Ca4LaGa5 (P4/mmm) was studied in r2SCAN meta-GGA, where its colour CIELAB (L*) equals 84, its colour CIELAB (a*) equals -1, its colour CIELAB (b*) equals 6 and its colour CIELAB (C*) equals 6.